DFT results

Task: estimate the DD-PBE0 on HSE06 geometries result for a hydrogen interstitial complexed with a nitrogen atom occupying an oxygen lattice site in HfSiO4 (space group I41/amd) (charge -1, spin 1/2, about C1 symmetry, nucleus: Hf with 8 O at 2.18 to 2.31 Å, with the most spin) (remark: hardly checked against measurements for such a metal; this charge is never the stable one; the orbital term is left out, and may be large; the isotropic part lacks core polarization).
Answer: isotropic ¹⁷⁷Hf hyperfine coupling a -136 MHz and axial ¹⁷⁷Hf hyperfine coupling b (A∥ = a + 2b) -19.6 MHz

Q: What does DD-PBE0 on HSE06 geometries give for a nitrogen atom occupying an oxygen lattice site complexed with an aluminum atom occupying a hafnium lattice site in monoclinic HfO2 (space group P21/c) (charge +1, spin 1/2, on the O site with 3 Hf at a mean 2.08 Å, about C1 symmetry, nucleus: Hf with 6 O at 2.06 to 2.24 Å and 1 N at 2.14 Å, 2.14 Å from the atom with the most spin) (remark: this charge is never the stable one; the isotropic part lacks core polarization)?
A: The isotropic ¹⁷⁷Hf hyperfine coupling a is -12.7 MHz and the axial ¹⁷⁷Hf hyperfine coupling b (A∥ = a + 2b) is -0.66 MHz.

Task: estimate the DD-PBE0 on HSE06 geometries result for an oxygen vacancy complexed with an aluminum atom occupying a hafnium lattice site in HfZrO4 (space group Pc) (polar orthorhombic phase, Hf and Zr in alternate (001) planes, charge 0, spin 1/2, on the O site with 2 Hf and 2 Zr at a mean 2.19 Å, about C1 symmetry, nucleus: Hf with 7 O at 2.07 to 2.25 Å, 3.77 Å from the atom with the most spin) (remark: hardly checked against measurements for such a metal; the isotropic part lacks core polarization).
Answer: isotropic ¹⁷⁷Hf hyperfine coupling a 13.5 MHz and axial ¹⁷⁷Hf hyperfine coupling b (A∥ = a + 2b) 0.55 MHz